[r2SCAN+rVV10] magnesite (MgCO3) in R-3c, +3% biaxial strain in the (11-20) plane: mean electron effective mass = 1.10 electron masses
[r²SCAN] GaAl3N4 in #8, ε_biax = -1.5% in the (001) plane: mean electron effective mass = 0.29 electron masses
[LDA] TiS3 in #11, +1.5% biaxial strain in (001), no Poisson relaxation (remark: doubtful: the gap is so narrow that the bands may be inverted): mean electron effective mass = 0.84 electron masses
[vdW-DF-cx] Ga4TeSe3 in #156, +1.2% uniaxial deformation along [11-20]: mean electron effective mass = 0.08 electron masses
[PBEsol+D3(BJ)] GaAs in #216, in the GaP lattice: mean electron effective mass = 0.28 electron masses [experimental value: unstrained GaAs (zincblende, F-43m): electron mass 0.068 m_e]
[r²SCAN] Mg3Cd3SeTe5 in P3m1, +3.6% biaxial strain in the (10-10) plane, other dimensions held: mean electron effective mass = 0.16 electron masses
[GGA-PBE] α-LiAlO2, under 12 GPa: mean electron effective mass = 0.55 electron masses
[GGA-PBEsol] Mg2Cd2HgSe5 in R3m, on the lattice of Mg2Cd2HgS5: mean electron effective mass = 0.08 electron masses
[LDA] InGa4P5 in #82: mean electron effective mass = 0.09 electron masses
[AM05] In4AlP5 in #44, under 8 GPa: mean electron effective mass = 0.12 electron masses
[GGA-PBE] Li6ZnO4 in P42/nmc: mean electron effective mass = 0.58 electron masses
[LDA] Li2TaNbO6 in #146, ε_biax = +2.4% in the (0001) plane (remark: doubtful): mean electron effective mass = 1.26 electron masses